Computed values

[HSE06] Ba3Ge4 (Immm), (010) surface, 7.5 Å film (remark: doubtful: it includes the strain energy of another functional's geometry): surface energy = 0.8 J/m²
[EAM (force field)] Ag-Cu compound Ag9Cu (P4/mmm, #123): volume = 17 Å³ per atom